| Formula | Symmetry | Method | Energy relative to the composition-weighted average of CsSr2BiO5 and CsSr2SbO5 in their Immm forms [meV atom⁻¹] |
|---|---|---|---|
| BiSr4Cs2SbO10 | C2/m | HSE06 | 0.279 |